DFT results

Task: estimate the DFT-PBE result for YCoPb5 (P4/mmm, no. 123).
Answer: volumetric mass density 10.43 g cm⁻³, average nearest-neighbour interatomic distance 3.036 Å, lattice constant a 4.826 Å, c lattice constant 8.090 Å and average distance from the Pb site to its first coordination shell 3.207 Å

Task: estimate the DFT-PBEsol result for HfNb5CN5 (P4mm, no. 99).
Answer: volumetric mass density 9.330 g cm⁻³, average nearest-neighbour interatomic distance 2.170 Å, lattice constant a 3.118 Å, c lattice constant 13.28 Å and average distance from the Hf site to its 6 nearest neighbors 2.200 Å

Task: estimate the DFT-PBE result for KTlF4 (I4/mcm, no. 140).
Answer: volumetric mass density 5.329 g cm⁻³, lattice constant a 5.637 Å and c lattice constant 12.53 Å
Measurements on KTlF4 (P31) find a density of 5.65 g/cm³ (measured density).

Q: What does DFT-PBE give for Ba2CoNiTe4 (P4mm, no. 99)?
A: The volumetric mass density is 6.360 g cm⁻³, the average nearest-neighbour interatomic distance is 2.804 Å, the lattice constant a is 4.860 Å, the c lattice constant is 9.977 Å and the average distance from the Te site to its first coordination shell is 2.604 Å.